First-principles data

With r2SCAN, we obtain for rhodium germanide (Rh5Ge3) (Pbam) an average Bader charge of Rh of -0.32 e and an average Bader charge of Ge of 0.53 e.
Calculations on FeBON (Pmc2_1) with r2SCAN yield an average Bader charge of Fe of 1.13 e, an average Bader charge of B of 2.35 e, an average Bader charge of O of -1.54 e and an average Bader charge of N of -1.94 e.
Calculations on Ba3GeI2 (Fddd) with r2SCAN+rVV10 yield an average Bader charge of Ba of 1.28 e, an average Bader charge of Ge of -2.15 e and an average Bader charge of I of -0.85 e.
With r2SCAN, we obtain for FrSeF6 (R-3m) an average Bader charge of Fr of 0.98 e, an average Bader charge of Se of 2.78 e and an average Bader charge of F of -0.63 e.